{"formula": "RuAl", "sg": "Pm-3m", "case": "free-standing 1.04 nm thick (100) film, 7 atomic layers, both faces Al-terminated, with 5.6 F atoms/nm² adsorbed in an ordered layer on the top face, 300 K, current along [011]", "xc": "r²SCAN", "remark": "not checked against measurements", "ballistic conductance divided by width (G_b/W) [G₀/nm]": 11.7, "ballistic conductance per unit area [×10¹⁵ S/m²]": 0.866, "ballistic conductance per unit area relative to bulk": 0.636, "CRTA conductivity divided by the bulk value at identical τ": 0.595, "G_bal/G_bal,clean along the same crystal direction": 1.16}
{"formula": "P1 Ta1", "sg": "I4₁md, #109", "case": "substrate-free layer, 0.57 nm thick, parallel to the (001) plane, 4 atomic layers thick, inequivalent surfaces, Ta termination on top, T = 300 K, current ∥ the more conductive in-plane ⟨100⟩ axis", "xc": "RPBE on rescaled r2SCAN geometries", "remark": "not checked against measurements; functionals differ widely on its moments", "ballistic conductance divided by width (G_b/W) [G₀/nm]": 5.03, "ballistic conductance per unit area [×10¹⁵ S/m²]": 0.679, "ballistic conductance per unit area relative to bulk": 13.5, "CRTA conductivity divided by the bulk value at identical τ": 7.95, "majority-spin fraction of the ballistic conductance [%]": 48}
{"formula": "Os", "sg": "P6₃/mmc, #194", "case": "substrate-free layer, 1.78 nm thick, parallel to the (112̄0) plane, 13 atomic layers thick, [11̄00] transport direction, T = 300 K", "xc": "r²SCAN", "remark": "not checked against measurements; the relaxation wasn't fully converged; magnetic here, unlike the bulk, perhaps spuriously; functionals differ widely on its moments", "ballistic conductance per unit width for a Fermi level shift of -0.2 eV [G₀/nm]": 13.7, "ballistic conductance per unit width for a Fermi level shift of -0.1 eV [G₀/nm]": 13.7, "ballistic conductance per unit width for a Fermi level shift of +0.1 eV [G₀/nm]": 13.8, "ballistic conductance per unit width for a Fermi level shift of +0.2 eV [G₀/nm]": 16.3}
{"formula": "Co1 Si2", "sg": "Fm3̄m, #225", "case": "substrate-free layer, 3.07 nm thick, parallel to the (111) plane, 30 atomic layers thick, terminated on each side by Si 0.77 Å above the next Co plane before relaxation, current in the [12̄1] direction at 300 K", "xc": "RPBE on rescaled r2SCAN geometries", "remark": "not checked against measurements", "ballistic conductance per unit width for a Fermi level shift of -0.2 eV [G₀/nm]": 31.0, "ballistic conductance per unit width for a Fermi level shift of -0.1 eV [G₀/nm]": 30.3, "ballistic conductance per unit width for a Fermi level shift of +0.1 eV [G₀/nm]": 28.2, "ballistic conductance per unit width for a Fermi level shift of +0.2 eV [G₀/nm]": 26.0}
{"formula": "Co1 Si1", "sg": "P2₁3, #198", "case": "substrate-free layer, 1.75 nm thick, parallel to the (100) plane, slab of 32 atomic layers ending in Co/Si on each side, both truncated 1.32 Å above the next Co/Si plane, 300 K, current flow along the in-plane <100> axis of lower conductance", "xc": "RPBE on rescaled r2SCAN geometries", "remark": "not checked against measurements; functionals differ widely on its moments", "ballistic conductance divided by width (G_b/W) [G₀/nm]": 3.98, "ballistic conductance per unit area [×10¹⁵ S/m²]": 0.173, "ballistic conductance per unit area relative to bulk": 2.30, "CRTA conductivity divided by the bulk value at identical τ": 1.77, "majority-spin fraction of the ballistic conductance [%]": 70}
{"formula": "As1 Nb1", "sg": "I4₁md, #109", "case": "substrate-free layer, 0.68 nm thick, parallel to the (112) plane, 6 atomic layers thick, inequivalent surfaces, Nb termination on top, current in the [111̄] direction at 300 K", "xc": "PBEsol on rescaled r2SCAN geometries", "remark": "not checked against measurements; functionals differ widely on its moments", "ballistic conductance divided by width (G_b/W) [G₀/nm]": 3.65, "ballistic conductance per unit area [×10¹⁵ S/m²]": 0.420, "ballistic conductance per unit area relative to bulk": 12.9, "CRTA conductivity divided by the bulk value at identical τ": 7.10, "majority-spin fraction of the ballistic conductance [%]": 46}
{"formula": "Mo1 P1", "sg": "P6̄m2, #187", "case": "substrate-free layer, 0.8 nm thick, parallel to the (0001) plane, conduction along [112̄0] at 300 K, ordered array of 5.5 nitrogen adatoms per nm² on the upper face of 5 atomic layers ending in molybdenum on both sides", "xc": "r²SCAN", "remark": "not checked against measurements", "ballistic conductance per unit width for a Fermi level shift of -0.2 eV [G₀/nm]": 5.30, "ballistic conductance per unit width for a Fermi level shift of -0.1 eV [G₀/nm]": 4.57, "ballistic conductance per unit width for a Fermi level shift of +0.1 eV [G₀/nm]": 3.23, "ballistic conductance per unit width for a Fermi level shift of +0.2 eV [G₀/nm]": 3.98}
{"formula": "Mo", "sg": "Im-3m", "case": "free-standing 0.67 nm thick (110) film, 3 atomic layers, with 7.1 Cl atoms/nm² adsorbed in an ordered layer on the top face, 300 K, current along [1-1-1]", "xc": "PBEsol on rescaled r2SCAN geometries", "remark": "not checked against measurements; the adsorbed atoms are so close that they probably repel and overlap", "ballistic conductance per unit width for a Fermi level shift of -0.2 eV [G₀/nm]": 10.5, "ballistic conductance per unit width for a Fermi level shift of -0.1 eV [G₀/nm]": 10.2, "ballistic conductance per unit width for a Fermi level shift of +0.1 eV [G₀/nm]": 10.1, "ballistic conductance per unit width for a Fermi level shift of +0.2 eV [G₀/nm]": 10.8}
{"formula": "Rh", "sg": "Fm3̄m, #225", "case": "substrate-free layer, 0.38 nm thick, parallel to the (100) plane, 2 atomic layers thick, [001] transport direction, T = 300 K", "xc": "RPBE on rescaled r2SCAN geometries", "remark": "not checked against measurements; functionals differ widely on its moments", "ballistic conductance per unit width for a Fermi level shift of -0.2 eV [G₀/nm]": 12.2, "ballistic conductance per unit width for a Fermi level shift of -0.1 eV [G₀/nm]": 11.9, "ballistic conductance per unit width for a Fermi level shift of +0.1 eV [G₀/nm]": 10.3, "ballistic conductance per unit width for a Fermi level shift of +0.2 eV [G₀/nm]": 9.79}
{"formula": "TiAl", "sg": "P4/mmm", "case": "free-standing 0.23 nm thick (111) film, indices of the four-atom cell, 1 atomic layer, 300 K, current along [1-10]", "xc": "RPBE on rescaled r2SCAN geometries", "remark": "not checked against measurements", "ballistic conductance divided by width (G_b/W) [G₀/nm]": 3.98, "ballistic conductance per unit area [×10¹⁵ S/m²]": 1.32, "ballistic conductance per unit area relative to bulk": 1.57, "CRTA conductivity divided by the bulk value at identical τ": 1.82, "majority-spin fraction of the ballistic conductance [%]": 57}
{"formula": "Pt", "sg": "Fm3̄m, #225", "case": "substrate-free layer, 0.9 nm thick, parallel to the (111) plane, 4 atomic layers thick, [12̄1] transport direction, T = 300 K", "xc": "RPBE on rescaled PBEsol geometries", "remark": "not checked against measurements", "ballistic conductance divided by width (G_b/W) [G₀/nm]": 20.9, "ballistic conductance per unit area [×10¹⁵ S/m²]": 1.75, "ballistic conductance per unit area relative to bulk": 0.860, "CRTA conductivity divided by the bulk value at identical τ": 0.790}
{"formula": "Ir", "sg": "Fm3̄m, #225", "case": "substrate-free layer, 3.11 nm thick, parallel to the (111) plane, 14-atomic-layer slab, ordered H adsorption on the top side at a coverage of 7.8 × 10¹⁴ atoms/cm², conduction along [12̄1] at 300 K", "xc": "PBEsol on rescaled r2SCAN geometries", "remark": "not checked against measurements", "ballistic conductance divided by width (G_b/W) [G₀/nm]": 61.0, "ballistic conductance per unit area [×10¹⁵ S/m²]": 1.53, "ballistic conductance per unit area relative to bulk": 0.753, "CRTA conductivity divided by the bulk value at identical τ": 0.595, "G_bal/G_bal,clean along the same crystal direction": 0.900}
{"formula": "Al1 Ir1", "sg": "Pm3̄m, #221", "case": "substrate-free layer, 0.64 nm thick, parallel to the (110) plane, 3-atomic-layer slab, ordered F adsorption on the top side at a coverage of 7.9 × 10¹⁴ atoms/cm², conduction along [001] at 300 K", "xc": "PBEsol on rescaled r2SCAN geometries", "remark": "not checked against measurements", "ballistic conductance divided by width (G_b/W) [G₀/nm]": 7.05, "ballistic conductance per unit area [×10¹⁵ S/m²]": 0.861, "ballistic conductance per unit area relative to bulk": 2.51, "CRTA conductivity divided by the bulk value at identical τ": 2.09, "G_bal/G_bal,clean along the same crystal direction": 0.797}
{"formula": "TiSi", "sg": "Pnma", "case": "free-standing 0.18 nm thick (010) film, 1 atomic layer, 300 K, current along [001]", "xc": "PBEsol on rescaled r2SCAN geometries", "remark": "not checked against measurements; partly reconstructed from the ideal cut; functionals differ widely on its moments", "ballistic conductance per unit width for a Fermi level shift of -0.2 eV [G₀/nm]": 0.920, "ballistic conductance per unit width for a Fermi level shift of -0.1 eV [G₀/nm]": 0.405, "ballistic conductance per unit width for a Fermi level shift of +0.1 eV [G₀/nm]": 0.267, "ballistic conductance per unit width for a Fermi level shift of +0.2 eV [G₀/nm]": 1.14}
{"formula": "Mo1 Si2", "sg": "I4/mmm, #139", "case": "substrate-free layer, 1.95 nm thick, parallel to the (001) plane, 15 atomic layers thick, terminated on each side by Si 1.29 Å above the next Mo plane before relaxation, current in the [010] direction at 300 K", "xc": "r²SCAN", "remark": "not checked against measurements", "ballistic conductance per unit width for a Fermi level shift of -0.2 eV [G₀/nm]": 5.86, "ballistic conductance per unit width for a Fermi level shift of -0.1 eV [G₀/nm]": 4.87, "ballistic conductance per unit width for a Fermi level shift of +0.1 eV [G₀/nm]": 5.12, "ballistic conductance per unit width for a Fermi level shift of +0.2 eV [G₀/nm]": 5.69}
{"formula": "As1 Ta1", "sg": "I4₁md, #109", "case": "substrate-free layer, 0.52 nm thick, parallel to the (100) plane, 3 atomic layers thick, [001] transport direction, T = 300 K", "xc": "r²SCAN", "remark": "not checked against measurements", "ballistic conductance per unit width for a Fermi level shift of -0.2 eV [G₀/nm]": 1.27, "ballistic conductance per unit width for a Fermi level shift of -0.1 eV [G₀/nm]": 1.21, "ballistic conductance per unit width for a Fermi level shift of +0.1 eV [G₀/nm]": 1.28, "ballistic conductance per unit width for a Fermi level shift of +0.2 eV [G₀/nm]": 1.34}